amorphous InGaZnO4, O atom (neighbours Ga at 1.84 Å (which has 4 O), Zn at 2.06 Å (5 O), In at 2.10 Å (5 O); 3.33 Å from the defect) at an O vacancy (charge +1; the missing O was bonded to 3 In and 1 Zn; nearest metals Zn at 1.8 Å, In at 2.2 Å, In at 2.4 Å, In at 2.5 Å and Zn at 3.0 Å); DFT-r2SCAN (remark: a learned potential made the glass; this form is never the stable one in HSE06); s contribution to the local spin moment in the PAW sphere 0.004 electrons; n_p↑ − n_p↓ within the atomic PAW sphere 0.050 electrons